Within HSE, TlSbTeO$_6$ in No. 149 is found to have a calculated bandgap energy of 2.88 eV.
HfAu$_5$Al in No. 123 was studied in rSCAN (remark: doubtful: it includes the strain energy of another functional's geometry), where its formation energy per atom equals -0.31 eV per atom.